## 4H-SiC, Al interstitial, 4H, q = +1
r2SCAN results
separation between the aluminum atom and each of its 2 nearest silicon atoms: 2.36 Å
force constant k of the Al–Si stretch (2 nearest Si atoms): 9.5 eV/Å²
Al–Si distance (3rd to 4th nearest Si atoms): 2.41 Å
Al–Si stretching force constant for the 3rd to 4th nearest Si atoms: 8.0 eV/Å²
d(Al–Si) for the 5th nearest Si atom: 2.49 Å
Al–Si stretching force constant for the 5th nearest Si atom: 5.4 eV/Å²